Q: What does PBE+U give for Mn2Fe2Ta2O9 in P-3c1?
A: The E_form is -2.5 eV per atom.

Task: estimate the PBEsol result for LaYO3 in P3m1.
Answer: mass density 6.263 g/cm³, ⟨dNN⟩ 2.308 Å, lattice parameter a 3.779 Å, c lattice constant 5.913 Å and mean Y-site bond distance (CN = 4) 2.221 Å

Q: What does PBE+D3(BJ) give for tantalum diarsenide (TaAs2) in No. 139?
A: The mass density is 11.23 g/cm³, the ⟨dNN⟩ is 2.762 Å, the lattice parameter a is 3.394 Å, the c lattice constant is 8.493 Å and the mean Ta-site bond distance (CN = 8) is 2.768 Å.
Measurements on TaAs2 (NbAs2 type, C2/m) find a density of 10.34 g/cm³ (X-ray density, X-ray diffraction).

Q: What does PBE give for NiVAs2 in No. 31?
A: The net magnetic moment μ is 0.2 μB per atom.

Q: What does PBE+U give for olivine-type CaFeSiO4?
A: The lattice parameter a is 11.30 Å, the cell length b is 6.472 Å and the c lattice constant is 4.924 Å.

Task: estimate the r2SCAN result for Ba2SrNi2O6 in No. 139.
Answer: net magnetic moment μ 0.2 μB per atom

Task: estimate the PET-OMat-S+D3(BJ) (machine-learned potential) result for zinc germanium nitride (ZnGeN2) in No. 156 (under biaxial strain of +2.25% in the (0001) plane).
Answer: minimum optical phonon frequency ω_min at the Γ point (imaginary modes negative) 123.2 cm-1

Q: What does PBEsol give for Ca3ZrHf2O9 in No. 123?
A: The electron band mass is 0.51 m_e.

Q: What does PBE give for CaPbTe2 in No. 123?
A: The electron band mass is 0.14 m_e.

Task: estimate the PBE result for BaSrHfTiO6 in No. 47 (under uniaxial strain of -0.75% in the [001] direction).
Answer: mean atomic volume 14 Å³/atom

Task: estimate the PBEsol result for Ag2Ta8O21 in No. 12.
Answer: electron band mass 1.54 m_e

Task: estimate the LDA result for Ga4PAsSb2 in P1 (remark: doubtful: it includes the strain energy of another functional's geometry).
Answer: E_form -0.2 eV per atom

Q: What does Stillinger-Weber (force field) give for CdZn3SeTe3 in No. 156?
A: The bulk modulus K is 53 GPa.

Q: What does MACE-MPA-0+D3(BJ) (machine-learned potential) give for CdSnO2 in No. 74?
A: The E_form is -1.2 eV per atom.

Q: What does r2SCANh give for TiSi4C5 in No. 160 (at 2 GPa)?
A: The calculated direct gap Eg,dir is 2.381 eV.

Task: estimate the PBE result for FePb2TaO6 in No. 225 (remark: not the ground state).
Answer: mass density 9.419 g/cm³, ⟨dNN⟩ 2.176 Å, lattice parameter a 8.077 Å and mean Fe-site bond distance (CN = 6) 2.037 Å

Q: What does LDA give for VMo3N4 in No. 164?
A: The mean atomic volume is 9 Å³/atom.

Task: estimate the PBEsol result for CaCu5-type LaCo5 in No. 191 (under biaxial strain of +1.2% in the (11-20) plane).
Answer: calculated energy gap 0.0 eV

Task: estimate the LDA result for aluminum monoxycarbide (Al2CO) in No. 187 (at 3 GPa) (remark: without LO-TO splitting).
Answer: highest phonon wavenumber at q = 0 (without LO–TO splitting) 788 cm-1

Q: What does SevenNet-l3i5 (machine-learned potential) give for Sr2TiSnO6 in No. 124?
A: The E_form is -2.7 eV per atom.

Q: What does mBJ give for Sr2HgB2O6 in R-3m?
A: The electron band mass is 0.49 m_e.

Task: estimate the rev-vdW-DF2 result for Mn2PBr in R3m.
Answer: mass density 4.727 g/cm³, ⟨dNN⟩ 2.372 Å, lattice parameter a 3.474 Å, c lattice constant 22.25 Å and mean P-site bond distance (CN = 4) 2.281 Å

Task: estimate the PBEsol result for Al3Ta3N8 in Pm (+0.75% biaxial strain in the (001) plane).
Answer: mean atomic volume 13 Å³/atom

Task: estimate the rSCAN result for B1 zirconium carbide.
Answer: E_form -1.1 eV per atom
As measured, it has a formation enthalpy of -45 kcal/mol (298 K).